First-principles data

At the r2SCAN meta-GGA level, hexagonal Mg6IrIn2 [#189] shows an EFG tensor eigenvalue Vzz for Ir of 4.16 ×10²¹ V/m², a quadrupole asymmetry parameter for iridium of 0.00, an absolute value of the nuclear quadrupole coupling constant of iridium of 82.0 MHz and a highest Ir NQR frequency of 41.0 MHz.

According to r2SCAN meta-GGA, tetragonal Sc3Au2In [#123] has an EFG tensor eigenvalue Vzz for Au of 3.32 ×10²¹ V/m², a quadrupole asymmetry parameter for gold of 0.00, an absolute value of the nuclear quadrupole coupling constant of gold of 44.0 MHz and a highest Au NQR frequency of 22.0 MHz.

According to r2SCAN+rVV10, tetragonal CaAu2Br8 [#97] has an EFG tensor eigenvalue Vzz for Au of -0.90 ×10²¹ V/m² and a quadrupole asymmetry parameter for gold of 0.43.

At the r2SCAN meta-GGA level, orthorhombic IrPtZn6 [#25] shows an EFG tensor eigenvalue Vzz for Ir of 4.53 ×10²¹ V/m², a quadrupole asymmetry parameter for iridium of 0.96, an absolute value of the nuclear quadrupole coupling constant of iridium of 89.3 MHz, a highest Ir NQR frequency of 51.1 MHz, an EFG tensor eigenvalue Vzz for Pt of 6.21 ×10²¹ V/m² and a quadrupole asymmetry parameter for platinum of 0.67.

At the r2SCAN meta-GGA level, U2Os2Zn [Immm] shows an EFG tensor eigenvalue Vzz for Os of 45.2 ×10²¹ V/m², a quadrupole asymmetry parameter for osmium of 0.33, an absolute value of the nuclear quadrupole coupling constant of osmium of 940 MHz and a highest Os NQR frequency of 478 MHz.

At the r2SCAN meta-GGA level, PbOs(PO4)2 [C2/m] shows an EFG tensor eigenvalue Vzz for Os of -35.0 ×10²¹ V/m², a quadrupole asymmetry parameter for osmium of 0.63, an absolute value of the nuclear quadrupole coupling constant of osmium of 728 MHz and a highest Os NQR frequency of 387 MHz.

At the r2SCAN meta-GGA level, monoclinic Nb6Ru5Ir [#8] shows an EFG tensor eigenvalue Vzz for Ir of -8.43 ×10²¹ V/m², a quadrupole asymmetry parameter for iridium of 0.40, an absolute value of the nuclear quadrupole coupling constant of iridium of 166 MHz and a highest Ir NQR frequency of 85.3 MHz.

According to r2SCAN meta-GGA, tetragonal Au2Sn [#139] has an EFG tensor eigenvalue Vzz for Au of -16.4 ×10²¹ V/m², a quadrupole asymmetry parameter for gold of 0.00, an absolute value of the nuclear quadrupole coupling constant of gold of 217 MHz and a highest Au NQR frequency of 108 MHz.

At the r2SCAN meta-GGA level, tetragonal Cu2AuSnSe4 [#121] shows an EFG tensor eigenvalue Vzz for Au of 1.82 ×10²¹ V/m² and a quadrupole asymmetry parameter for gold of 0.00.

According to r2SCAN meta-GGA, tetragonal Y2Pd5Au [#139] has an EFG tensor eigenvalue Vzz for Au of -18.8 ×10²¹ V/m², a quadrupole asymmetry parameter for gold of 0.00, an absolute value of the nuclear quadrupole coupling constant of gold of 248 MHz and a highest Au NQR frequency of 124 MHz.

According to r2SCAN meta-GGA, Sr12Au6In [Im-3] has an EFG tensor eigenvalue Vzz for Au of 17.9 ×10²¹ V/m², a quadrupole asymmetry parameter for gold of 0.28, an absolute value of the nuclear quadrupole coupling constant of gold of 237 MHz and a highest Au NQR frequency of 120 MHz.

According to r2SCAN meta-GGA, hexagonal Ca3Mg2Pt3 [#193] has an EFG tensor eigenvalue Vzz for Pt of 17.1 ×10²¹ V/m².

At the r2SCAN meta-GGA level, orthorhombic Ba5Pt2Au2 [#64] shows an EFG tensor eigenvalue Vzz for Pt of -15.7 ×10²¹ V/m², a quadrupole asymmetry parameter for platinum of 0.32, an EFG tensor eigenvalue Vzz for Au of -7.52 ×10²¹ V/m², a quadrupole asymmetry parameter for gold of 0.27, an absolute value of the nuclear quadrupole coupling constant of gold of 99.4 MHz and a highest Au NQR frequency of 50.3 MHz.

According to r2SCAN meta-GGA, Ag5AuTe3 [C2/c] has an EFG tensor eigenvalue Vzz for Au of -6.83 ×10²¹ V/m², a quadrupole asymmetry parameter for gold of 0.18, an absolute value of the nuclear quadrupole coupling constant of gold of 90.3 MHz and a highest Au NQR frequency of 45.4 MHz.

According to r2SCAN+rVV10, monoclinic BaAuScSe3 [#11] has an EFG tensor eigenvalue Vzz for Au of 12.7 ×10²¹ V/m² and a quadrupole asymmetry parameter for gold of 0.17.

According to r2SCAN meta-GGA, monoclinic Sc5Pt2Ga5 [#12] has an EFG tensor eigenvalue Vzz for Pt of 27.7 ×10²¹ V/m² and a quadrupole asymmetry parameter for platinum of 0.36.

According to r2SCAN meta-GGA, orthorhombic Sr4In3Sn [#25] has an EFG tensor eigenvalue Vzz for Sn of -11.3 ×10²¹ V/m² and a quadrupole asymmetry parameter for tin of 0.75.

According to r2SCAN meta-GGA, Y2MgIrO6 [P21/c] has an EFG tensor eigenvalue Vzz for Ir of -30.5 ×10²¹ V/m², a quadrupole asymmetry parameter for iridium of 0.21, an absolute value of the nuclear quadrupole coupling constant of iridium of 602 MHz and a highest Ir NQR frequency of 303 MHz.

At the r2SCAN meta-GGA level, SrIrAuGa2 [P4/nmm] shows an EFG tensor eigenvalue Vzz for Ir of -6.93 ×10²¹ V/m² and a quadrupole asymmetry parameter for iridium of 0.00.

At the r2SCAN+rVV10 level, orthorhombic AgOsCl2F6 [#65] shows an EFG tensor eigenvalue Vzz for Os of 7.35 ×10²¹ V/m², a quadrupole asymmetry parameter for osmium of 0.93, an absolute value of the nuclear quadrupole coupling constant of osmium of 153 MHz and a highest Os NQR frequency of 86.8 MHz.

According to r2SCAN meta-GGA, Ca2Ni3IrGa4 [P-4m2] has an EFG tensor eigenvalue Vzz for Ir of 15.6 ×10²¹ V/m² and a quadrupole asymmetry parameter for iridium of 0.00.

According to r2SCAN+rVV10, orthorhombic LiHg2GaCl4 [#70] has an EFG tensor eigenvalue Vzz for Hg of 1.23 ×10²¹ V/m² and a quadrupole asymmetry parameter for mercury of 0.57.

According to r2SCAN meta-GGA, tetragonal CaLa4Pt4 [#87] has an EFG tensor eigenvalue Vzz for Pt of -12.0 ×10²¹ V/m² and a quadrupole asymmetry parameter for platinum of 0.31.

At the r2SCAN meta-GGA level, rhombohedral Na2Pt3Ga [#166] shows an EFG tensor eigenvalue Vzz for Pt of -26.3 ×10²¹ V/m² and a quadrupole asymmetry parameter for platinum of 0.28.

According to r2SCAN meta-GGA, Cs3K2IrO6 [C2/m] has an EFG tensor eigenvalue Vzz for Ir of -10.8 ×10²¹ V/m² and a quadrupole asymmetry parameter for iridium of 0.46.

According to r2SCAN meta-GGA, Hf4MnIr3 [I4/mmm] has an EFG tensor eigenvalue Vzz for Hf of 5.52 ×10²¹ V/m² and an EFG tensor eigenvalue Vzz for Mn of -0.02 ×10²¹ V/m².

According to r2SCAN meta-GGA, trigonal Sc7Hf2 [#162] has an EFG tensor eigenvalue Vzz for Hf of 5.28 ×10²¹ V/m², a quadrupole asymmetry parameter for hafnium of 0.00, an absolute value of the nuclear quadrupole coupling constant of hafnium of 430 MHz and a highest Hf NQR frequency of 92.2 MHz.

According to r2SCAN+rVV10, Ba4PtAg [C2/c] has an EFG tensor eigenvalue Vzz for Pt of 1.48 ×10²¹ V/m², a quadrupole asymmetry parameter for platinum of 0.68 and an EFG tensor eigenvalue Vzz for Ag of 1.74 ×10²¹ V/m².

According to r2SCAN meta-GGA, Ba6IrGa [Pm] has an EFG tensor eigenvalue Vzz for Ir of 31.7 ×10²¹ V/m², a quadrupole asymmetry parameter for iridium of 0.34, an absolute value of the nuclear quadrupole coupling constant of iridium of 625 MHz and a highest Ir NQR frequency of 318 MHz.

According to r2SCAN meta-GGA, hexagonal Co5Ir [#189] has an EFG tensor eigenvalue Vzz for Ir of -0.91 ×10²¹ V/m², a quadrupole asymmetry parameter for iridium of 0.00, an absolute value of the nuclear quadrupole coupling constant of iridium of 18.0 MHz and a highest Ir NQR frequency of 9.02 MHz.

At the r2SCAN meta-GGA level, hexagonal Mg3IrIn3Ge2 [#189] shows an EFG tensor eigenvalue Vzz for Ge of 0.31 ×10²¹ V/m², an absolute value of the nuclear quadrupole coupling constant of germanium of 1.49 MHz and a highest Ge NQR frequency of 0.248 MHz.

At the r2SCAN meta-GGA level, monoclinic HgNb2O6 [#12] shows an EFG tensor eigenvalue Vzz for Hg of -35.0 ×10²¹ V/m², a quadrupole asymmetry parameter for mercury of 0.34, an absolute value of the nuclear quadrupole coupling constant of mercury of 327 MHz and a highest Hg NQR frequency of 167 MHz.